O on C's site with added H near the interface of SiO2 on 4H-SiC(11-20), 2.5 Å into the 4H-SiC from interface 1
functional: HISS
remark: one site in one model; includes a wider rearrangement of the stack; not checked against measurements
binding energy (positive if bound) relative to a free H atom (charge +2 before and after): 3.21 eV
binding energy (positive if bound) relative to a free H atom (Fermi level at the VBM of 4H-SiC): 3.21 eV

near-interfacial V_O defect with one H atom added, a-HfO2 on a-InGaZnO4, 1.9 Å into the amorphous HfO2 from interface 1
functional: HSE
remark: one site in one model; includes a wider rearrangement of the stack; a lower structure may be missing; the passivant doesn't stay bonded at the defect; not checked against measurements
binding energy (positive if bound) relative to a free H atom (Fermi level at the VBM of amorphous InGaZnO4): 5.96 eV
binding energy (positive if bound) relative to a free H atom (Fermi level at mid-gap of amorphous InGaZnO4): 4.65 eV
binding energy (positive if bound) relative to a free H atom (Fermi level at the CBM of amorphous InGaZnO4): 3.34 eV

near-interface N_O plus H in an a-Al2O3/a-InGaZnO4 stack, 2.5 Å into the amorphous InGaZnO4 from interface 1
functional: r²SCAN
remark: one site in one model; includes a wider rearrangement of the stack; the passivant doesn't stay bonded at the defect; an unsure charge correction; not checked against measurements
binding energy (positive if bound) relative to a free H atom (charge +4 before and after): 2.78 eV
binding energy (positive if bound) relative to a free H atom (Fermi level at the VBM of amorphous InGaZnO4): 4.51 eV

C_O + H near the a-Al2O3/bixbyite-In2O3(001) interface, 0.4 Å into the amorphous Al2O3 from interface 1
functional: HSE
remark: one site in one model; the defect moves or rebonds away from this site; the passivant doesn't stay bonded at the defect; a nearby site is lower; a lower state of another sort isn't counted; includes a wider rearrangement of the stack; an unsure charge correction; its depth differs with its charge; not checked against measurements
binding energy (positive if bound) relative to a free H atom (Fermi level at the VBM of bixbyite In2O3): 5.34 eV
binding energy (positive if bound) relative to a free H atom (Fermi level at mid-gap of bixbyite In2O3): 4.04 eV

N on Si's site with added H near the interface of HfO2 on Si(001), 8.2 Å into the Si from interface 2, the lower (001) face of Si against HfO2
functional: HISS
remark: one site in one model; the passivant doesn't stay bonded at the defect; not checked against measurements
binding energy (positive if bound) relative to a free H atom (charge 0 before and after): 2.96 eV
binding energy (positive if bound) relative to a free H atom (Fermi level at the VBM of Si): 2.51 eV
binding energy (positive if bound) relative to a free H atom (Fermi level at mid-gap of Si): 2.96 eV
binding energy (positive if bound) relative to a free H atom (Fermi level at the CBM of Si): 2.86 eV

C on Ga's site with added H near the interface of Al2O3 on GaN(0001), 3.3 Å into the GaN from interface 1, the Ga face, (0001), of GaN against Al2O3
functional: r²SCAN
remark: one site in one model; includes a wider rearrangement of the stack; an unsure charge correction; the passivant doesn't stay bonded at the defect; not checked against measurements
binding energy (positive if bound) relative to a free H atom (charge +4 before and after): 3.00 eV
binding energy (positive if bound) relative to a free H atom (charge +3 before and after): 2.05 eV
binding energy (positive if bound) relative to a free H atom (Fermi level at the VBM of GaN): 3.00 eV

P on Si's site with added H near the interface of SiO2 on Si0.75Ge0.25(001) strained to Si, 3.5 Å into the Si0.75Ge0.25 from interface 1
functional: HSE
remark: one site in one model; the passivant doesn't stay bonded at the defect; not checked against measurements
binding energy (positive if bound) relative to a free H atom (Fermi level at the VBM of Si0.75Ge0.25): 1.07 eV
binding energy (positive if bound) relative to a free H atom (Fermi level at mid-gap of Si0.75Ge0.25): 1.34 eV
binding energy (positive if bound) relative to a free H atom (Fermi level at the CBM of Si0.75Ge0.25): 1.80 eV

C on Ga's site with added H near the interface of Al2O3 on cation-terminated In0.5Ga0.5As(001), 2.9 Å into the In0.5Ga0.5As from interface 1, the upper cation-terminated (001) face of In0.5Ga0.5As against Al2O3
functional: r²SCAN
remark: one site in one model; includes a wider rearrangement of the stack; not checked against measurements
binding energy (positive if bound) relative to a free H atom (charge +1 before and after): 2.71 eV

near-interfacial V_O defect with one H atom added, a-ZrO2 on a-Al2O3, 0.1 Å into the amorphous Al2O3 from interface 1
functional: HISS
remark: one site in one model; not checked against measurements
binding energy (positive if bound) relative to a free H atom (charge -1 before and after): 3.18 eV
binding energy (positive if bound) relative to a free H atom (Fermi level at the CBM of amorphous ZrO2): 3.15 eV

(W_Ga + H) near the a-SiO2/a-InGaZnO4 interface (model 2), 6.8 Å into the amorphous InGaZnO4 from interface 1
functional: HSE
remark: one site in one model; includes a wider rearrangement of the stack; an unsure charge correction; not checked against measurements
binding energy (positive if bound) relative to a free H atom (Fermi level at the VBM of amorphous InGaZnO4): 5.29 eV
binding energy (positive if bound) relative to a free H atom (Fermi level at mid-gap of amorphous InGaZnO4): 3.98 eV
binding energy (positive if bound) relative to a free H atom (Fermi level at the CBM of amorphous InGaZnO4): 2.66 eV

oxygen vacancy with an added hydrogen atom near the interface of SiO2 deposited on the polar faces of GaN, 1.4 Å into the amorphous SiO2 from interface 2, the N face, (000-1), of GaN against SiO2
functional: HISS
remark: one site in one model; includes a wider rearrangement of the stack; the passivant doesn't stay bonded at the defect; a nearby site is lower; a lower state of another sort isn't counted; not checked against measurements
binding energy (positive if bound) relative to a free H atom (charge +2 before and after): 1.20 eV
binding energy (positive if bound) relative to a free H atom (Fermi level at the VBM of GaN): 4.01 eV

V_O–H pair near the orthorhombic Hf0.5Zr0.5O2(100)/amorphous SiO2 heterointerface, 3.0 Å into the orthorhombic Hf0.5Zr0.5O2 from interface 1
functional: r²SCAN
remark: one site in one model; includes a wider rearrangement of the stack; not checked against measurements
binding energy (positive if bound) relative to a free H atom (charge -1 before and after): 2.89 eV
binding energy (positive if bound) relative to a free H atom (Fermi level at the CBM of orthorhombic Hf0.5Zr0.5O2): 2.76 eV